{"formula": "HfLa₂Te₄S", "sg": "Pbam", "xc": "r²SCAN+rVV10", "E_form [eV atom⁻¹]": -1.66}
{"formula": "Tl2Zr8N7", "sg": "P-3m1", "xc": "r²SCAN+rVV10", "E_form [eV atom⁻¹]": -1.66}
{"formula": "Al₂BaTe₄", "sg": "I422", "xc": "r²SCAN+rVV10", "E_form [eV atom⁻¹]": -1.05}
{"formula": "sigma-phase AlNb₂", "xc": "r2SCAN", "E_form [eV atom⁻¹]": -0.35}